substitutional Ni at a top-layer Si site of the Si-terminated NiSi₂(111) surface, nickel relaxes away from the ideal site by BEEF-vdW on rescaled rev-vdW-DF2 geometries (remark: the same calculation in rev-vdW-DF2 missed its lab check on pure metals) -> formation energy of substitutional Ni with respect to elemental solid Si and ferromagnetic bulk Ni 0.39 eV, E_seg (vs. equivalent site 4.6 Å deep, negative when this site is preferred) 0.84 eV
one N atom filling a single Ti vacancy 3.1 Å beneath the Si/Ti-terminated (210) facet of TiSi, axes b < c < a, N relaxes off the site by rev-vdW-DF2 (remark: this method missed its lab check on pure metals) -> substitutional impurity formation energy (μ_N set by gaseous NH₃ minus 3/2 H₂, μ_Ti by bulk solid Ti) 3.04 eV, E_seg (vs. equivalent site 5.1 Å deep, negative when this site is preferred) -0.66 eV
B_Ti in TiSi₂(131) (C54 phase, Si/Ti termination, site depth 0.6 Å), lattice parameters a < b < c, B moves off the lattice site on relaxation by r2SCAN+rVV10 on rescaled rev-vdW-DF2 geometries (remark: the same calculation in rev-vdW-DF2 missed its lab check on pure metals; metastable, as a structure with a displaced host atom lies over 1 eV lower) -> substitutional impurity formation energy (μ_B set by gaseous BH₃ minus 3/2 H₂, μ_Ti by bulk solid Ti) 2.95 eV
Si substituting for one Pt atom at a depth of 2.3 Å in Pt(111) by rev-vdW-DF2 (remark: this method missed its lab check on pure metals) -> substitution energy E_sub (Si on the Pt site, elemental solid reference states) -1.49 eV, E_seg (vs. equivalent site 4.6 Å deep, negative when this site is preferred) -0.16 eV
single Ga_Mo defect on a site 2.3 Å under the stepped (321) surface of Mo by rev-vdW-DF2 (remark: this method missed its lab check on pure metals) -> substitutional impurity formation energy (μ_Ga set by gaseous GaH₃ minus 3/2 H₂, μ_Mo by bulk solid Mo) -1.41 eV, E_seg (vs. equivalent site 4.0 Å deep, negative when this site is preferred) 0.11 eV
Ru in place of one Si atom 5.3 Å below the Si-terminated ZrSi2(021) surface, axes c < a < b, Ru relaxes off the site by RPBE on rescaled rev-vdW-DF2 geometries (remark: the same calculation in rev-vdW-DF2 missed its lab check on pure metals) -> substitution energy E_sub (Ru on the Si site, elemental solid reference states) 0.88 eV
Pd in place of one Si atom 4.9 Å below the Ni/Si-terminated NiSi(111) surface, axes b < a < c by r2SCAN+rVV10 on rescaled rev-vdW-DF2 geometries (remark: the same calculation in rev-vdW-DF2 missed its lab check on pure metals) -> substitution energy E_sub (Pd on the Si site, elemental solid reference states) 1.45 eV
single Br-for-Ti substitution 4.0 Å under the terminating Al plane of Al₃Ti(110), bromine relaxes away from the ideal site by BEEF-vdW on rescaled rev-vdW-DF2 geometries (remark: the same calculation in rev-vdW-DF2 missed its lab check on pure metals; a host atom moved far off its site) -> Br_Ti defect formation energy with chemical potentials fixed by gas-phase HBr minus ½ H₂ for Br and the elemental solid for Ti 3.42 eV
In in place of one Si atom in the top plane of the Si-terminated tetragonal MoSi2(112) surface by rev-vdW-DF2 (remark: this method missed its lab check on pure metals) -> substitutional impurity formation energy (μ_In set by gaseous InH₃ minus 3/2 H₂, μ_Si by bulk solid Si) -2.23 eV, E_seg (vs. equivalent site 4.4 Å deep, negative when this site is preferred) -2.29 eV
substitutional Mg at the Co site 0.9 Å below the Co/Si-terminated CoSi(100) surface, magnesium relaxes away from the ideal site by r2SCAN+rVV10 on rescaled rev-vdW-DF2 geometries (remark: the same calculation in rev-vdW-DF2 missed its lab check on pure metals; the slab may have a lower magnetic state; the clean slab may be magnetic) -> ΔE for host + Mg(s) → host with Mg replacing one Co + Co(s, ferromagnetic) 0.46 eV
C in place of one Rh atom 5.2 Å below the Rh(110) surface, C relaxes off the site by RPBE on rescaled rev-vdW-DF2 geometries (remark: the same calculation in rev-vdW-DF2 missed its lab check on pure metals) -> ΔEf(C_Rh) vs. CH₄(g) − 2 H₂(g) and solid Rh 3.42 eV
S in place of one Ta atom in the top plane of the Ta(110) surface, S relaxes off the site by BEEF-vdW on rescaled rev-vdW-DF2 geometries (remark: the same calculation in rev-vdW-DF2 missed its lab check on pure metals) -> formation energy of substitutional S on the Ta site relative to H₂S(g) − H₂(g) and Ta(s) -1.95 eV, E_seg (vs. equivalent site 4.6 Å deep, negative when this site is preferred) -2.35 eV
Co in place of one Al atom 4.7 Å below the Al(111) surface by RPBE on rescaled rev-vdW-DF2 geometries (remark: the same calculation in rev-vdW-DF2 missed its lab check on pure metals; a lower magnetic state may have been missed) -> formation energy of substitutional Co with respect to elemental solid Al and ferromagnetic bulk Co -0.55 eV
single F-for-Ta substitution 4.2 Å under the terminating Si plane of TaSi₂(101̄2), fluorine relaxes away from the ideal site by BEEF-vdW on rescaled rev-vdW-DF2 geometries (remark: the same calculation in rev-vdW-DF2 missed its lab check on pure metals) -> F_Ta defect formation energy with chemical potentials fixed by gas-phase HF minus ½ H₂ for F and the elemental solid for Ta 4.54 eV
Si substituting for one Ru atom at a depth of 2.1 Å in Ru(0001) by rev-vdW-DF2 (remark: this method missed its lab check on pure metals) -> substitution energy E_sub (Si on the Ru site, elemental solid reference states) -0.57 eV, E_seg (vs. equivalent site 4.2 Å deep, negative when this site is preferred) -0.30 eV
one Sn atom filling a single Ir vacancy 2.3 Å beneath the Al/Ir-terminated (110) facet of IrAl by RPBE on rescaled rev-vdW-DF2 geometries (remark: the same calculation in rev-vdW-DF2 missed its lab check on pure metals) -> energy change on replacing one iridium atom with tin (source: solid α-tin, sink: solid iridium) 2.92 eV, E_seg (vs. equivalent site 4.4 Å deep, negative when this site is preferred) -1.08 eV